With DFT-r2SCAN, we obtain for Y5Zn2 (C2/c) a compression modulus of 34 GPa. Calculations on F4NaSb (P21/c) with r2SCAN+rVV10 yield an area-normalized exfoliation energy of 26.7 meV/Å² and an exfoliation energy without dispersion correction of 15.1 meV/Å². Calculations on BiMgO3 (R3) with DFT-HSE06 yield a magnetization M of 0.00 Bohr magnetons per atom. Calculations on ZrTi3N4 (R-3m) with DFT-r2SCAN yield a magnetization M of 0.00 Bohr magnetons per atom. Calculations on Ba7CoCu24O32 (Fmm2) with r2SCAN+U yield a modulus of rigidity (G) of 38 GPa and a modulus of elasticity of 98 GPa. Calculations on Ag18Bi5RuSe18 (P1) with r2SCAN+rVV10 yield a formation energy of -0.15 eV per atom. Calculations on thortveitite-type Ge2O7Sc2 with DFT-r2SCAN yield a self-trapped hole (STH) binding energy of 1.42 eV and an energy of the self-trapped hole level above the valence band maximum of 3.13 eV. With DFT-r2SCAN, we obtain for BaMg2O3 (Immm) (no spin) a mass density of 4.90 g cm⁻³ and a crystal binding energy relative to isolated atoms of 5.19 eV per atom. With r2SCAN+rVV10, we obtain for InSSe (P21/c) a theoretical Eg of 1.59 eV. With DFT-r2SCAN, we obtain for a (102)-oriented SeZr2 surface (Pnma) an E_surf of 1.34 J m-2. With DFT-r2SCAN, we obtain for the (221) surface of LuRu (Pm-3m) an E_surf of 2.00 J m-2. Calculations on a (121)-oriented orthorhombic CrO3Y surface with DFT-r2SCAN (remark: on (121), next to Cr and O) yield an Ea(H2(g) dissociative adsorption, r2SCAN) of 0.03 eV, a dissociation barrier of adsorbed H2 (r2SCAN) of 0.26 eV and an ETS(H2 dissociation, r²SCAN) of 0.03 eV.